compound; space group; case; theory; remark; result
GaAl₂P₃; #156; -; GGA-PBEsol; -; V/N 20.3 A^3/atom
SbTaO4; Cmmm; -; GGA-PBEsol; doubtful; hole conductivity effective mass (directional harmonic mean) 1.248 m_e
ordered Ta₀.₅Nb₀.₅Te₄; #89; -; HSE03; -; calculated band-gap energy 0.00 eV
Ga₂AlSb₃; #44; +2% uniaxial deformation along [100]; MACE-MPA-0 (machine-learned potential); without LO-TO splitting; highest phonon wavenumber at q = 0 (without LO–TO splitting) 278 1/cm
ordered CdSe₀.₅Te₀.₅; #115; -; GGA-PBEsol; -; V/N 31.1 A^3/atom
SnSe; -; sheet, +2.25% biaxial strain in its plane; HSEsol; -; conduction band minimum below the vacuum level 3.50 eV
Hf₂NbTiO₈; #115; -; GGA-PBEsol; doubtful; average DOS within approximately ±0.4 eV of the Fermi level 0.342 states/eV per atom
In₂AuSn; #156; -; GGA-PBE; -; formation energy per atom -0.04 eV/atom
Cd₅Zn₅S₂Te₈; #8; +1% biaxial strain parallel to (100); MACE-MPA-0 (machine-learned potential); -; V/N 31.6 A^3/atom
CaTiCl₅; #15; ε = +1.5% along [001], all other strain components zero; GGA-PBEsol; -; net magnetization 0.14 μB/atom
HfSnS₂Se₂; #156; -; PBE+D3(BJ); -; "lattice parameter a 3.702 Å; c-axis lattice parameter 12.00 Å; density 6.052 g/cm³; average nearest-neighbor distance ⟨dNN⟩ 2.609 Å"
CeFeSi; #129; -; GGA-PBE; doubtful: it includes the strain energy of another functional's geometry; formation energy per atom -0.59 eV/atom